DFT results

Hf4CN3 (C2/m) was studied in optB86b-vdW, where its formation energy equals -1.80 eV per atom.